First-principles data

Compound & Space group & Case & Functional & Result \\
\hline
Pt & Fm-3m & +0.75% biaxial strain in the (111) plane & optB86b-vdW & resistivity times mean free path, ρλ (in the basal plane) 3.716 10⁻¹⁶ Ω m²; resistivity times mean free path, ρλ (along c) 3.352 10⁻¹⁶ Ω m²; energy relative to the unstrained cell 1.543 meV/atom; mean in-plane stress, positive in tension 2.235 GPa \\
rhombohedral Ge₂IrSr & R3̄m & on the lattice of SrNiGe2 & PBEsol & resistivity times mean free path, ρλ (in the basal plane) 11.83 10⁻¹⁶ Ω m²; resistivity times mean free path, ρλ (along c) 59.27 10⁻¹⁶ Ω m² \\
tetragonal IrRh & P4/mmm & - & N12 & resistivity times mean free path, ρλ (in the basal plane) 3.598 10⁻¹⁶ Ω m²; resistivity times mean free path, ρλ (along c) 3.755 10⁻¹⁶ Ω m² \\
tetragonal CuSr₂ & I4/mcm & - & PBEsol & resistivity times mean free path, ρλ (in the basal plane) 19.72 10⁻¹⁶ Ω m²; resistivity times mean free path, ρλ (along c) 17.75 10⁻¹⁶ Ω m²; Poisson's ratio (Hill average) 0.288; longitudinal speed of sound in a polycrystal 3.096 km/s; transverse speed of sound in a polycrystal 1.690 km/s; elastic Debye temperature 173.9 K \\
tetragonal CuGa₂LaMg & I4̄m2 & - & PBEsol & resistivity times mean free path, ρλ (in the basal plane) 16.40 10⁻¹⁶ Ω m²; resistivity times mean free path, ρλ (along c) 10.96 10⁻¹⁶ Ω m²; Poisson's ratio (Hill average) 0.263; longitudinal speed of sound in a polycrystal 4.600 km/s; transverse speed of sound in a polycrystal 2.608 km/s; elastic Debye temperature 318.8 K \\
hexagonal AlAuZr & P6̄m2 & - & r2SCAN & resistivity times mean free path, ρλ (in the basal plane) 17.07 10⁻¹⁶ Ω m²; resistivity times mean free path, ρλ (along c) 10.88 10⁻¹⁶ Ω m² \\
rhombohedral AgCu & R3̄m & on the lattice of PtCu & WC & resistivity times mean free path, ρλ (in the basal plane) 7.378 10⁻¹⁶ Ω m²; resistivity times mean free path, ρλ (along c) 7.632 10⁻¹⁶ Ω m² \\
tetragonal AgCu₂W & P4/mmm & on the lattice of WPd2Ag & PBEsol & resistivity times mean free path, ρλ (in the basal plane) 8.939 10⁻¹⁶ Ω m²; resistivity times mean free path, ρλ (along c) 17.65 10⁻¹⁶ Ω m² \\